DFT results

Task: estimate the DFT-HSE06 result for an O atom (bonded to 2 Si at 1.66 to 1.67 Å with an angle of 164°; 2.7 Å from the defect's centre; 2.8 Å into the amorphous SiO2 from the Si0.75Ge0.25/SiO2 interface at the channel's lower face) at interstitial H (charge +1; 2.8 Å into the amorphous SiO2 from the SiO2/HfO2 interface nearest the channel's lower face) in a stack of HfO2/SiO2 on Si0.75Ge0.25(001) strained to Si (remark: one small model of the interface; the alloy is an ordered stand-in).
Answer: oxygen partial atomic charge (IAO scheme, ground state) -0.90 e

Task: estimate the DFT-HSE06 result for an O atom (bonded to 2 Si at 1.63 Å with an angle of 139°; 2.1 Å from the defect's centre; 4.7 Å into the amorphous SiO2 from the interface at the N face (000-1) of GaN) at an O vacancy (charge 0; 4.1 Å into the amorphous SiO2 from the interface at the N face (000-1) of GaN) in a stack of GaN with SiO2 films on its polar faces (remark: one small model of the interface).
Answer: oxygen partial atomic charge (IAO scheme, ground state) -0.91 e

Q: What does DFT-HSE06 give for an O atom (bonded to 1 H at 0.96 Å and 3 Hf at 2.18 to 2.25 Å; bonded to the added H; 5.9 Å into the monoclinic HfO2 from the interface) at interstitial H (charge +1; 5.6 Å into the monoclinic HfO2 from the interface) in a stack of monoclinic HfO2(001)/amorphous SiO2 stack (remark: one small model of the interface)?
A: The oxygen partial atomic charge (IAO scheme, ground state) is -0.72 e.

Task: estimate the DFT-HSE06 result for an O atom (bonded to 1 In at 2.00 Å, 1 Hf at 2.00 Å and 1 Zn at 2.04 Å; bonded to the added In; 1.2 Å into the amorphous HfO2 from the interface) at In on Hf's site (charge -1; 0.6 Å into the amorphous HfO2 from the interface) in a stack of amorphous InGaZn4O7 with an amorphous HfO2 overlayer (remark: one small model of the interface).
Answer: oxygen partial atomic charge (IAO scheme, ground state) -0.91 e

Q: What does DFT-HSE06 give for an O atom (bonded to 2 Si at 1.61 to 1.65 Å with an angle of 135°; 2.6 Å from the defect's centre; 0.6 Å into the Si from the Si/SiO2 interface at the channel's upper face) at interstitial O (charge 0; 1.4 Å into the amorphous SiO2 from the Si/SiO2 interface at the channel's upper face) in a stack of film of HfO2 on SiO2-covered Si(001) (remark: one small model of the interface; atoms move off their sites)?
A: The oxygen partial atomic charge (IAO scheme, ground state) is -0.90 e.

Q: What does DFT-HSE06 give for an O atom (bonded to 1 Ga at 1.79 Å, 1 Zn at 1.95 Å and 1 In at 2.23 Å; 2.7 Å from the defect's centre; 5.0 Å into the amorphous InGaZnO4 from the interface) at an O vacancy (charge +2; 6.3 Å into the amorphous InGaZnO4 from the interface) in a stack of amorphous HfO2 on amorphous InGaZnO4 (remark: one small model of the interface; includes a wider rearrangement of the stack; atoms move off their sites)?
A: The oxygen partial atomic charge (IAO scheme, ground state) is -0.92 e.

Q: What does DFT-HSE06 give for an O atom (bonded to 3 Al at 1.77 to 1.92 Å; 3.2 Å from the defect's centre; 3.2 Å into the amorphous Al2O3 from the interface) at an O vacancy with added H (charge +1; 0.9 Å into the amorphous Al2O3 from the interface) in a stack of a-Al2O3 on (-201)-oriented β-Ga2O3 (remark: one small model of the interface; the glass has partly ordered)?
A: The oxygen partial atomic charge (IAO scheme, ground state) is -0.88 e.

Task: estimate the DFT-HSE06 result for an O atom (bonded to 1 H at 1.02 Å and 2 Al at 1.77 to 1.83 Å; bonded to the added H; 4.1 Å into the amorphous Al2O3 from the interface) at interstitial H (charge +1; 4.9 Å into the amorphous Al2O3 from the interface) in a stack of amorphous Al2O3 with an amorphous HfO2 overlayer (remark: one small model of the interface).
Answer: oxygen partial atomic charge (IAO scheme, ground state) -0.81 e

Q: What does DFT-HSE06 give for an O atom (bonded to 1 O at 1.45 Å, 1 Zn at 2.06 Å and 2 In at 2.24 to 2.27 Å; 3.5 Å from the defect's centre; 5.2 Å into the amorphous InGaZn4O7 from the interface) at interstitial O (charge 0; 2.5 Å into the amorphous InGaZn4O7 from the interface) in a stack of amorphous InGaZn4O7 with an amorphous Al2O3 overlayer (remark: one small model of the interface; includes a wider rearrangement of the stack; atoms move off their sites)?
A: The oxygen partial atomic charge (IAO scheme, ground state) is -0.54 e.

Task: estimate the DFT-HSE06 result for an O atom (bonded to 2 Si at 1.62 to 1.65 Å with an angle of 168°; 4.4 Å from the defect's centre; 0.5 Å into the amorphous Si4O5N2 from the interface) at an O vacancy with added H (charge 0; spin moment 1 μB; 0.3 Å into the amorphous Si4O5N2 from the interface) in a stack of Si4O5N2/Si(001) interface (remark: one small model of the interface).
Answer: oxygen partial atomic charge (IAO scheme, ground state) -0.90 e

Task: estimate the DFT-HSE06 result for an O atom (bonded to 2 Si at 1.61 to 1.65 Å with an angle of 138°; 3.3 Å from the defect's centre; 0.4 Å into the amorphous SiO2 from the interface) at a Si dangling bond (backed by three Si, a centre of the Pb family) (charge 0; spin moment 1 μB; 1.0 Å into the Si0.75Ge0.25 from the interface) in a stack of film of SiO2 on (110) Si0.75Ge0.25 fully strained to Si (remark: one small model of the interface).
Answer: oxygen partial atomic charge (IAO scheme, ground state) -0.89 e

Task: estimate the DFT-HSE06 result for an O atom (bonded to 3 In at 2.04 to 2.30 Å; 3.7 Å from the defect's centre; 4.1 Å into the amorphous In2O3 from the interface) at an O vacancy with 2 N in place of 2 O beside it (charge +3; spin moment 1 μB; 1.0 Å into the amorphous In2O3 from the interface) in a stack of amorphous In2O3 with an amorphous HfO2 overlayer (remark: one small model of the interface; includes a wider rearrangement of the stack; an unsure alignment; atoms move off their sites; the defect has rebonded away from its first site).
Answer: oxygen partial atomic charge (IAO scheme, ground state) -0.81 e